GdSeAt (Pmmn) / r2SCAN+rVV10 / maximum sphere-projected spin moment: 6.99 μ_B
ZnNiPuO6 (C2/c) / r2SCAN+U / NN Ni–O separation: 1.87 Å / NN Pu–O separation: 1.94 Å / NN Zn–O separation: 2.06 Å